Formula; Symmetry; System; Method; Remark; Result
step in which adsorbed Ru(CH₂CHCH₂)₂ and adsorbed O react to give adsorbed Ru(CH₂CHCH₂)(CH₂CCH₂) and adsorbed OH on Ru(0001); -; -; RPBE//rev-vdW-DF2; the barrier may be far too high, as the path may not begin at the reactant's lowest pose; reaction barrier referenced to the separately adsorbed reactants 1.63 eV
2H-molybdenum diselenide; P6₃/mmc, hexagonal; Re_Mo; DD-RSH-CAM; -; most positive stable charge state 1 e